First-principles data

According to HSE06+BSE, a two-dimensional crystal of nickel disulphide (NiS2) (space group P21/c) (1L) has a ground-state direct-exciton binding energy of 0.978 eV and an energy of the first bright exciton of 2.086 eV.
According to HSE12, the (010) face of Al5NP3As (space group Imm2) (film 7.5 angstroms in thickness) has a calculated bandgap energy of 2.0 eV.
According to SOGGA, a (10-10) surface slab of FeGa2Al6 (about 12 Å thick, orientation given in the ordered crystal's axes, with thallium in place of the outermost aluminum) has a workfunction of 4.1 eV.
At the r²SCAN level, InGa4Al2N7 (space group Cm) shows a lattice constant a of 5.547 Å, a b of 3.203 Å and a unit cell dimension c of 18.53 Å.
According to MS-PBEl, Hf3Ti3AlIn (space group Pmm2) (remark: doubtful: it includes the strain energy of another functional's geometry) has a formation energy referenced to the Pmm2 phases of Hf3Ti3Al2 and Hf3Ti3In2 of 10.47 meV/atom.
At the r2SCAN+D3(BJ)-ATM+SOC level, the (11-20) face of Na2ThF6 (space group P-31m) (film 8.4 angstroms in thickness) shows an ionisation energy of 7.6 eV.
According to GGA-PBEsol, the (001) face of K2Na2ThO4 (space group C2/m) (film 21.3 angstroms in thickness) has an electron affinity (EA) of 1.0 eV.
At the SevenNet-0 (machine-learned potential) level, Sc2IrRu3As4 (space group C222) shows an average volume per atom of 17 Å3/atom.
According to MACE-MPA-0 (machine-learned potential), In3GaPSb3 (space group R3m) has a formation energy per atom of -0.1 eV atom⁻¹.
According to HSE, TaIrCu4 (space group F-43m) has an average volume per atom of 13 Å3/atom.
At the GGA-PBEsol level, the (110) face of ScHfRuCo (space group P4mm) (film 6.7 angstroms in thickness) shows a workfunction of 4.3 eV.
At the PBEsol+U level, a neutral O interstitial in Ba2ZnN2 (space group I4/mmm) (supercell size: 25 atoms) shows a total spin magnetic moment of the cell of 1.995 μB and a largest atomic spin magnetic moment of 0.221 μB.
At the r²SCAN level, the (110) surface of CaAuInGa (space group Cmc21) (4.2 Å film) shows a mean NN distance of 2.734 Å, a film thickness (nucleus to nucleus) of 3.202 Å and a shortest interatomic contact of 2.624 Å.
At the r²SCAN level, the (110) face of HfTa2Mn3 (space group P4/mmm) (film 4.3 angstroms in thickness) shows an E_surf of 2.3 J/m².
According to r²SCAN, Zr3Mn2Au (space group P4/mmm) has a calculated bandgap energy of 0.0 eV.
According to HSE, a Ta atom occupying a Mo lattice site in V2MoAl (space group P42/mmc) (1/8 substitution) (remark: doubtful: the cell isn't fully relaxed) has a ΔE_sub of 0.3 eV.
According to r²SCAN, a Pt atom occupying a Nb lattice site (site 1 of 2) in β-bismuth orthoniobate (1/4 substitution) has a ΔE_sub of 9.2 eV.
According to HSEsol, a neutral vacant Mg site (site 2 of 2) in Mg2YSi2 (space group P4/mmm) (supercell size: 30 atoms) has an electronic DOS in a window of about ±0.4 eV centered on the Fermi energy of 0.254 states/eV per atom.
According to HSE, Y3Pd2 (space group P4/mbm) has a calculated bandgap energy of 0.0 eV.
According to HSE12s, the (10-10) surface of Pb3Se2Te (space group P-3m1) (11.4 Å film) has an electron affinity (EA) of 3.9 eV.
At the GGA-PBEsol level, a neutral vacant Ca site in CaRuO4 (space group I41) (24-site supercell, all Δμ = 0 relative to the elemental phases) shows a formation energy E_f of 6.8 eV.
According to LDA, a neutral F vacancy (site 2 of 6) in AuSb2F12 (space group P-1) (30-atom cell, from the pure elements) (remark: doubtful: it includes the strain energy of another functional's geometry) has a formation energy E_f of 2.8 eV.
At the LDA level, a neutral vacant Si site (site 3 of 3) in a sheet of silicon monoarsenide (SiAs) (supercell size: 36 atoms) shows an electron affinity (EA) of 4.7 eV.
According to SevenNet-0 (machine-learned potential), a Cd atom occupying an Al lattice site (next to 3 Ag and 9 Al) in AgAl (space group R-3m) (1/16 substitution) has a ΔE_sub of 0.2 eV.
According to r2SCAN+D3(BJ), AsP3Se6 (space group Cm) (remark: doubtful: the cell and its end members may not have kept one structure) has a formation energy referenced to the C2/m phases of P2Se3 and As2Se3 of 5.503 meV/atom.
At the MACE-MPA-0 (machine-learned potential) level, LaCoSb2 (space group P4/nmm) shows an average volume per atom of 25 Å3/atom.
At the r2SCAN+SOC level, the (10-10) face of NbMo6 (space group R-3) (film 10.2 angstroms in thickness) shows an electronic DOS in a window of about ±0.2 eV centered on the Fermi energy of 0.709 states/eV per atom.
According to GGA-PBEsol, Ir4Co (space group I4/m) (remark: without LO-TO splitting) has a highest Γ-point phonon frequency of 213 cm-1.
According to GGA-PBEsol, K2CuAuCl2Br4 (space group I4/mmm) has an average volume per atom of 28 Å3/atom.
According to GGA-PBEsol, Cr2TaNbC4 (space group R-3m) has a formation energy per atom of -0.2 eV atom⁻¹.
Experiment gives V3Ni (Pm-3n) a = 4.7 Å (Cr3Si type). According to r²SCAN, V3Ni (space group Pm-3n) has a volumetric mass density of 7.051 g/cm^3, a mean NN distance of 2.386 Å, a lattice constant a of 4.636 Å and an average distance between V and its 14 nearest neighbours of 2.694 Å.
At the MACE-MPA-0+D3(BJ) (machine-learned potential) level, Mo2SSe2Te (space group P-6m2) shows a G_H of 29.32 GPa, an isotropic Young's modulus in the Voigt–Reuss–Hill (VRH) scheme of 74.46 GPa, an elastic stiffness coefficient c11 of 168.0 GPa, an elastic stiffness coefficient c12 of 34.39 GPa, an elastic stiffness coefficient c13 of 19.20 GPa and an elastic stiffness coefficient c33 of 62.15 GPa.